First-principles data

1. the reaction Ru(C2H5)Cp(CO)2(g) + 16 N2O(g) → Ru(s) + 9 CO2(g) + 5 H2(g) + 16 N2(g): optB88-vdW//rev-vdW-DF2 (remark: this method missed its lab check, putting depositions too far uphill) electronic reaction energy -38.06 eV, reaction free energy with each gas at 1 bar (200 °C) -48.10 eV, reaction free energy with each gas at 1 bar (300 °C) -49.86 eV, reaction free energy with each gas at 1 bar (400 °C) -51.67 eV
2. the reaction Ir(acac)(CO)2(g) + 1/2 BH3(g) → Ir(s) + 1/2 BH2OC(CH3)(CHC(CH3)(O))(g) + 2 CHCOH(g) + 1/2 CO2(g), acac: acetylacetonate: optB88-vdW//rev-vdW-DF2 (remark: this method missed its lab check, putting depositions too far uphill) electronic reaction energy 4.22 eV, reaction free energy with each gas at 1 bar (200 °C) 2.92 eV, reaction free energy with each gas at 1 bar (300 °C) 2.67 eV, reaction free energy with each gas at 1 bar (400 °C) 2.42 eV